Simulation summary

| Formula | Space group | System | Functional | Remark | Result |
|---|---|---|---|---|---|
| Cr2HfZrN4 | Cmmm | - | HSEsol | - | magnetic moment 0.81 μ_B/atom |
| InSbTe$_{3}$ | Cm | at 1 GPa | DFT-PBE | doubtful: the gap is so narrow that the bands may be crossed or inverted | computed minimum vertical band gap 0.600 eV |